Calculated properties

PET-OMAD-S+D3(BJ) (machine-learned potential) predicts that Hf3ZrO8 [C2/m] has a mean lattice thermal conductivity at 300 K of 13.64 W/(m K) and a mean lattice thermal conductivity at 300 K with a single isotope of each element of 13.72 W/(m K).